First-principles data

At the GGA-PBEsol level, double perovskite Cs2KInF6 shows a mean electron mass of 0.53 electron masses.